Hf$_{3}$BN$_{2}$ (space group #71), -2.25% biaxial strain in the (001) plane, other dimensions held
functional: r2SCAN meta-GGA
remark: without LO-TO splitting
highest optical phonon frequency at Γ: 707 cm^-1

NbPb$_{2}$CGe$_{2}$ (space group #119)
functional: GAM
density of states within about 0.2 eV of the Fermi energy: 0.590 states/eV per atom

ordered Ga$_{0.25}$Al$_{0.75}$N (space group #215), +1.5% biaxial strain in the (001) plane, other dimensions held
functional: LAK
E(ε) − E(0): 6.543 meV per atom
direction-averaged in-plane stress σ$_{ip}$ (positive for tension): 6.558 GPa

MgCd3SeS3 (space group Amm2)
functional: DFT-LDA
remark: doubtful
static k value: 9.1

Hg$_{3}$Be$_{2}$Se$_{5}$ (space group #160)
functional: r2SCAN meta-GGA
crystallographic density D$_{x}$: 6.942 g/cm3
avg. NN distance r$_{NN}$: 2.413 Å
lattice parameter a: 4.039 Å
lattice parameter c: 51.53 Å
mean Be-site bond distance (CN = 4): 2.365 Å

TiNbMo4 (space group F-43m)
functional: SevenNet-0 (machine-learned potential)
G$_{Hill}$: 25.37 GPa
Hill-averaged Young's modulus: 72.74 GPa
elastic constant C$_{11}$: 204.7 GPa
elastic constant C$_{12}$: 171.4 GPa
elastic constant C$_{44}$: 33.64 GPa
polycrystalline Poisson's ratio ν (Hill average): 0.434

Mn$_{3}$Ga$_{2}$Al (space group #65)
functional: PBEsol+DMFT
max. long-lived d moment (PM state): 2.728 Bohr magnetons
largest instantaneous d-electron local moment: 3.088 Bohr magnetons

SrPbF$_{6}$ (space group #225)
functional: PET-MAD-S 1.6 (machine-learned potential)
remark: without LO-TO splitting
highest optical phonon frequency at Γ: 574 cm^-1